r²SCAN+rVV10 predicts that TaMn2S6 (C2/m) has an average distance d_avg from Mn to the 6 nearest atoms of 2.338 Å.

DFT-r2SCAN gives Zn6Se5O (P31m, No. 157) a directional harmonic mean hole mass ⟨1/m_h*⟩⁻¹ of 0.328 mₑ, an ω_max(Γ) of the simulation cell of 433.9 cm^-1 and a ZnO–ZnSe mixing energy (P63mc endmembers as reference) of 55.07 meV/atom.

BEEF-vdW predicts that PbAuAgO2 (C2/c, No. 15) has an average volume per atom of 19.4 Å³/atom.

DFT-r2SCAN predicts that InCu2Sc (Fm-3m, No. 225) (on the lattice of GdCu2In) (remark: without LO-TO splitting) has a highest-frequency Γ mode without LO–TO splitting of 184 cm^-1.

DFT-HSE06 predicts that ZnAg3La4 (P4/mmm, No. 123) (at 8 GPa) has an average volume per atom of 24.7 Å³/atom.

DFT-PBEsol predicts that ZnHg2MgCd2S6 (Cm, No. 8) (-3% biaxial strain in the (001) plane) (remark: doubtful) has an average high-frequency dielectric constant of 6.904 and an orientationally averaged refractive index in the long-wavelength limit of 2.627.

optB88-vdW predicts that Au2YMg (P4/mmm, No. 123) has an average volume per atom of 20.6 Å³/atom.

DFT-PBEsol gives Sc2KRbS4 (P-6m2, No. 187) a lowest optical phonon frequency at Γ (imaginary shown as negative) of 60.19 cm^-1, an average high-frequency dielectric constant of 5.857, an orientationally averaged refractive index in the long-wavelength limit of 2.420 and an optical anisotropy Δn (n_e − n_o) of -0.379.